First-principles data

BH* + * → B* + H* on Mo(111), with * a surface site was studied in RPBE//rev-vdW-DF2, where its activation energy from the adsorbed reactant equals 0.50 eV.

Within rev-vdW-DF2, the dissociation of adsorbed Ru(C2H5)Cl(CO)3 into adsorbed Ru(C2H4)Cl(CO)3 and H on Ru(0001) (remark: this method missed its lab check; a ligand is bound by another atom than usual; further bonds break past the saddle) is found to have an activation energy from the adsorbed reactant of 1.03 eV.